Computed values

An ordered monolayer of the thiol C4H10S (R-SH → RS* + ½ H2, R = butyl) on bare Cu(111) surface was studied in r2SCAN+rVV10 on rev-vdW-DF2 geometries (remark: not checked against measurements; without the metal adatoms that real thiolates bind; a small difference, which magnifies errors), where its reaction energy per added molecule (on going from 3.64 to 4.55 per nm², negative if favourable) equals -1.4 eV and its reaction energy per added molecule (on going from 4.55 to 5.21 per nm², negative if favourable) equals -1.6 eV. Within r2SCAN+rVV10, an inhibitor layer of imidazole (bound by imidazole → imidazole*) on non-crystalline Al₂O₃ with 7.2 surface OH groups per square nanometer (1.11 nm² supercell) (remark: this method missed its lab check on layers' densities and losses; one patch of a glass that a learned potential made; the slab has a lower form) is found to have a reaction energy per added molecule (from 0 to 0.9 per nm²) of -1.55 eV. An ordered monolayer of the carboxylic acid C13H10O2 (R-COOH → RCOO* + H*, R = biphenyl-4-yl, H* on a surface anion) on pristine (001) facet of monoclinic-phase WO₃ was studied in rev-vdW-DF2 (remark: not checked against measurements; a small difference, which magnifies errors; at one density or more, protons moved, so the layer isn't quite the equation's product), where its reaction energy per added molecule (on going from 1.84 to 3.69 per nm², negative if favourable) equals -2.1 eV. An inhibitor layer of (3-aminopropyl)triethoxysilane (bound by APTES + H* → SiC7H18NO2* + C2H6O) on methylated amorphous SiO₂ with 2.8 Si-CH₃/nm² and 1.4 OH/nm² (model of SiOCH) (1.45 nm² supercell) was studied in optB88-vdW//r2SCAN+rVV10 (remark: r2SCAN+rVV10 missed its lab check on layers' densities and losses; another form might fill its gaps; one patch of a glass that a learned potential made; the slab may have a lower form; this layer may not form), where its reaction energy per added molecule (from 0 to 0.7 per nm²) equals -1.16 eV and its reaction energy per added molecule (from 0.7 to 1.4 per nm²) equals 0.18 eV. An inhibitor layer of CF3C2H4SH (bound by CF3C2H4SH → C3H4SF3* + ½ H2) on clean W(110) surface (1.48 nm² supercell) was studied in rev-vdW-DF2//r2SCAN+rVV10 (remark: r2SCAN+rVV10 missed its lab check on layers' densities and losses; its electronic state is in doubt), where its reaction energy per added molecule (from 4 to 4.7 per nm²) equals -2.06 eV, its reaction energy per added molecule (from 4.7 to 5.4 per nm²) equals -1.26 eV, its reaction energy per added molecule (from 5.4 to 6.1 per nm²) equals -1.43 eV and its reaction energy per added molecule (from 6.1 to 6.7 per nm²) equals 3.27 eV. An ordered monolayer of the carboxylic acid C7H6O2 (R-COOH → RCOO* + H*, R = phenyl, H* on a surface anion) on bare monoclinic HfO2(001) was studied in rev-vdW-DF2 (remark: not checked against measurements; a small difference, which magnifies errors; at one density or more, includes a rearrangement of the surface), where its reaction energy per added molecule (on going from 2.53 to 3.79 per nm², negative if favourable) equals -2.3 eV. Within r2SCAN+rVV10, an inhibitor layer of acetylacetone (enol) (bound by Hacac → C5H7O2* + ½ H2) on clean TiN(100) (1.78 nm² supercell) (remark: this method missed its lab check on layers' densities and losses; its electronic state is in doubt) is found to have a reaction energy per added molecule (from 0 to 0.6 per nm²) of -2.22 eV, a reaction energy per added molecule (from 0.6 to 1.1 per nm²) of -2.36 eV, a reaction energy per added molecule (from 1.1 to 1.7 per nm²) of -2.40 eV, a reaction energy per added molecule (from 1.7 to 2.2 per nm²) of -2.42 eV, a reaction energy per added molecule (from 2.2 to 2.8 per nm²) of -2.40 eV and a reaction energy per added molecule (from 2.8 to 3.4 per nm²) of -1.95 eV. Within r2SCAN+rVV10 on rev-vdW-DF2 geometries, an ordered monolayer of the thiol C7H8S (R-SH → RS* + ½ H2, R = benzyl) on bare Ru(0001) surface (remark: not checked against measurements; a small difference, which magnifies errors) is found to have a reaction energy per added molecule (on going from 3.17 to 3.97 per nm², negative if favourable) of -2.4 eV and a reaction energy per added molecule (on going from 3.97 to 4.54 per nm², negative if favourable) of -1.7 eV.